First-principles data

At the r2SCAN+rVV10 level, Ir_2 cluster on the clean m-ZrO2(-111) surface (most stable 3D or vertical isomer) (remark: the heaped form may be barely stable, or a saddle) shows a minimum Ir-Ir interatomic distance in the cluster of 2.26 angstrom, a shortest adsorbate–O(surface) distance of 2.11 angstrom, a sum of the Bader charges of the cluster atoms of -0.01 e, a Σm_Hirshfeld over the cluster atoms (spin only) of 2.0 μB and an adhesion energy relative to the free cluster frozen in its supported geometry (positive = bound) of 2.54 eV.

At the r2SCAN+rVV10 level, Ir3 adsorbed on the fluorinated α-Al2O3(0001) surface with 15.3 bridging F atoms per nm² (most stable 3D or vertical isomer) shows a minimum Ir-Ir interatomic distance in the cluster of 2.33 angstrom, a shortest adsorbate–F(surface) distance of 2.55 angstrom, a sum of the Bader charges of the cluster atoms of 0.02 e, a Σm_Hirshfeld over the cluster atoms (spin only) of 2.9 μB and an adhesion energy relative to the free cluster frozen in its supported geometry (positive = bound) of 0.59 eV.